HSE06 gives an Ag atom occupying a Si lattice site in 4H-silicon carbide in P6₃mc (4H polytype, charge -2, spin 1/2, on the hexagonal site of Si, about C1 symmetry, nucleus: C with 4 Si at 1.87 to 1.90 Å, 6.35 Å from the atom with the most spin) a smallest-magnitude principal value of the ¹³C hyperfine tensor of 6.29 MHz, a ¹³C hyperfine tensor eigenvalue with the second-largest absolute value of 6.35 MHz, a principal ¹³C hyperfine coupling constant of largest magnitude of 22.3 MHz and a core-polarization correction to the ¹³C Fermi-contact hyperfine coupling of -5.91 MHz. HSE06 predicts that Cr on C's site in C in Fd-3m (charge -1, spin 1/2, about D2d symmetry, nucleus: C with 4 C at 1.50 to 1.56 Å, 2.57 Å from the atom with the most spin, mean of 8 alike) has a smallest-magnitude principal value of the ¹³C hyperfine tensor of 3.09 MHz, a ¹³C hyperfine tensor eigenvalue with the second-largest absolute value of 3.35 MHz, a principal ¹³C hyperfine coupling constant of largest magnitude of 7.30 MHz and a core-polarization correction to the ¹³C Fermi-contact hyperfine coupling of -0.47 MHz. HSE06 predicts that a Ge atom occupying a Zr lattice site neighboring a C atom occupying an O lattice site in monoclinic zirconium dioxide in P2₁/c (charge -1, spin 1/2, on the O site with 4 Zr at a mean 2.21 Å, about C1 symmetry, nucleus: C with 1 Ge at 1.91 Å and 3 Zr at 2.32 to 2.50 Å, part of the defect and with the most spin) (remark: this charge is never the stable one) has a smallest-magnitude principal value of the ¹³C hyperfine tensor of -14.0 MHz, a ¹³C hyperfine tensor eigenvalue with the second-largest absolute value of -16.0 MHz, a principal ¹³C hyperfine coupling constant of largest magnitude of 170 MHz and a core-polarization correction to the ¹³C Fermi-contact hyperfine coupling of -72.2 MHz. HSE06 gives a Zr atom occupying a Hf lattice site neighboring a C atom occupying an O lattice site in ferroelectric orthorhombic hafnia (charge -1, spin 1/2, on the O site with 4 Hf at a mean 2.18 Å, about C1 symmetry, nucleus: C with 3 Hf at 2.13 to 2.22 Å and 1 Zr at 2.19 Å, part of the defect and with the most spin) (remark: this charge is never the stable one; the electron may be partly the host's own) a smallest-magnitude principal value of the ¹³C hyperfine tensor of -28.4 MHz, a ¹³C hyperfine tensor eigenvalue with the second-largest absolute value of -29.6 MHz, a principal ¹³C hyperfine coupling constant of largest magnitude of 147 MHz and a core-polarization correction to the ¹³C Fermi-contact hyperfine coupling of -68.0 MHz. HSE06 predicts that C on N's site next to O on N's site in Si2N2O in Cmc21 (charge +1, spin 1/2, about C1 symmetry, nucleus: C with 3 Si at 1.79 to 1.82 Å, part of the defect and with the most spin) has a smallest-magnitude principal value of the ¹³C hyperfine tensor of -5.68 MHz, a ¹³C hyperfine tensor eigenvalue with the second-largest absolute value of -5.82 MHz, a principal ¹³C hyperfine coupling constant of largest magnitude of 197 MHz and a core-polarization correction to the ¹³C Fermi-contact hyperfine coupling of -76.4 MHz. HSE06 predicts that a Mg atom occupying an Al lattice site neighboring a C atom occupying an Al lattice site in α-aluminum oxide in R-3c (charge +1, spin 1/2, about C1 symmetry, nucleus: C with 3 O at 1.29 to 1.30 Å, part of the defect, 2.85 Å from the atom with the most spin) has a smallest-magnitude principal value of the ¹³C hyperfine tensor of -0.86 MHz, a ¹³C hyperfine tensor eigenvalue with the second-largest absolute value of -0.93 MHz, a principal ¹³C hyperfine coupling constant of largest magnitude of 1.61 MHz and a core-polarization correction to the ¹³C Fermi-contact hyperfine coupling of -0.07 MHz.